First-principles data

PBEsol run on tetragonal potassium niobate finished: lowest optical phonon at the zone centre (negative if imaginary) = -115.5 cm⁻¹
HSE06 run on Rb2PdF3Cl (Amm2), +6.75% shear strain between [001] and [010] finished: lowest optical phonon at the zone centre (negative if imaginary) = 53.95 cm⁻¹
PBEsol+D3(BJ) run on tin dioxide (SnO2) (Ibam), at 6 gigapascals finished: lowest optical phonon at the zone centre (negative if imaginary) = 89.11 cm⁻¹
HSE06 run on δ-Ni2Al3 (P-3m1), under uniaxial strain of -3% in the [11-20] direction finished: lowest optical phonon at the zone centre (negative if imaginary) = 204.3 cm⁻¹
r2SCAN run on Sn2PtFeNb2 (I-42d), (100)-plane biaxial strain: +3%, cell clamped out of plane finished: lowest optical phonon at the zone centre (negative if imaginary) = 82.45 cm⁻¹
SevenNet-l3i5 (machine-learned potential) run on MgSm2Y (P4mm) finished: lowest optical phonon at the zone centre (negative if imaginary) = 53.64 cm⁻¹
HSE06+D3(BJ) run on ordered GaSe0.5S0.5 (P3m1), uniaxial strain ∥ [1-100]: +1.5%, transverse dimensions constant finished: lowest optical phonon at the zone centre (negative if imaginary) = 23.20 cm⁻¹
HSE06 run on Zr2Mg3 (R-3m), (0001) biaxial strain, ε = +2% finished: lowest optical phonon at the zone centre (negative if imaginary) = 65.22 cm⁻¹
HSE06 run on Ga3RuMg2 (R-3m), (0001)-plane biaxial strain: -3%, cell clamped out of plane finished: lowest optical phonon at the zone centre (negative if imaginary) = 56.66 cm⁻¹
PET-OMat-S (machine-learned potential) run on CsCl-type InRh, (110)-plane biaxial strain: +1.6%, cell clamped out of plane finished: lowest optical phonon at the zone centre (negative if imaginary) = 141.7 cm⁻¹
r2SCAN run on La2MgGeO6 (C2/m) finished: lowest optical phonon at the zone centre (negative if imaginary) = 52.64 cm⁻¹, mean electronic relative permittivity = 4.386, long-wavelength refractive index (mean over directions) = 2.094
rVV10 run on tantalum tetrafluoride (TaF4) (I4/mmm) finished: lowest optical phonon at the zone centre (negative if imaginary) = 105.8 cm⁻¹
PBEsol run on ordered Cd0.5Zn0.5S (Pmc21) finished: lowest optical phonon at the zone centre (negative if imaginary) = 45.09 cm⁻¹, mean lattice thermal conductivity at 300 K = 12.13 W/(m K), mean lattice thermal conductivity at 300 K with a single isotope of each element = 12.88 W/(m K)
r2SCAN run on NaK3Rb2O2Te (Pmm2) finished: lowest optical phonon at the zone centre (negative if imaginary) = 53.64 cm⁻¹
optB86b-vdW run on NbAu2 (P6/mmm), at 4 GPa finished: lowest optical phonon at the zone centre (negative if imaginary) = 55.10 cm⁻¹
PBEsol run on Bi3AgS6 (P-1), under uniaxial strain of -0.8% in the [010] direction finished: lowest optical phonon at the zone centre (negative if imaginary) = 30.18 cm⁻¹
HSE06 run on InPd2 (R3m) finished: lowest optical phonon at the zone centre (negative if imaginary) = 91.60 cm⁻¹
PET-MAD-S 1.6 (machine-learned potential) run on Hf2AgGa (Fm-3m) finished: lowest optical phonon at the zone centre (negative if imaginary) = 110.3 cm⁻¹
SevenNet-0 (machine-learned potential) run on Ba3LaO4 (C2/m), -1.5% biaxial strain in the (001) plane finished: lowest optical phonon at the zone centre (negative if imaginary) = 55.65 cm⁻¹
rVV10 run on GeBiTe2Se (C2), +1% biaxial strain in the (001) plane finished: lowest optical phonon at the zone centre (negative if imaginary) = 19.98 cm⁻¹
PBEsol run on Pb3CdSe2Te2 (R3m), on the lattice of Hg3CdSe2Te2 finished: lowest optical phonon at the zone centre (negative if imaginary) = -37.07 cm⁻¹
PBEsol run on K2PtS2 (Cmc21), at 3 GPa finished: lowest optical phonon at the zone centre (negative if imaginary) = 24.14 cm⁻¹, mean electronic relative permittivity = 5.565, long-wavelength refractive index (mean over directions) = 2.359
r2SCAN run on VAg3S2Se2 (Cmm2), at the lattice parameters of Na3VS2Se2 finished: lowest optical phonon at the zone centre (negative if imaginary) = -69.01 cm⁻¹
HSE06 run on VAg2KO4 (I-42m) finished: lowest optical phonon at the zone centre (negative if imaginary) = 38.27 cm⁻¹
HSE06 run on Zn4SnSe5 (Imm2) finished: lowest optical phonon at the zone centre (negative if imaginary) = 25.63 cm⁻¹
HISS run on YScIn2N4 (P4mm), +2% biaxial strain in the (001) plane finished: lowest optical phonon at the zone centre (negative if imaginary) = 97.85 cm⁻¹
r2SCAN run on CsCl-type iron monosilicide, (110) biaxial strain, ε = -1% finished: lowest optical phonon at the zone centre (negative if imaginary) = 325.9 cm⁻¹
r2SCAN run on RuLaBa2O6 (R-3), under uniaxial strain of -1% in the [0001] direction (remark: not the ground state) finished: lowest optical phonon at the zone centre (negative if imaginary) = 55.34 cm⁻¹
SevenNet-l3i5 (machine-learned potential) run on CuEuSF (P4/nmm) finished: lowest optical phonon at the zone centre (negative if imaginary) = 67.26 cm⁻¹
MACE-MPA-0 (machine-learned potential) run on CuRhZr4 (Cmmm), at the lattice parameters of Ti4RhCu finished: lowest optical phonon at the zone centre (negative if imaginary) = 84.45 cm⁻¹
HSE06 run on cubic perovskite BaMoO3 (Pm-3m), +3.6% biaxial strain in the (001) plane, other dimensions held finished: lowest optical phonon at the zone centre (negative if imaginary) = 116.9 cm⁻¹
HSE06 run on In2AsN (P4/mmm), at 4 gigapascals finished: lowest optical phonon at the zone centre (negative if imaginary) = -186.2 cm⁻¹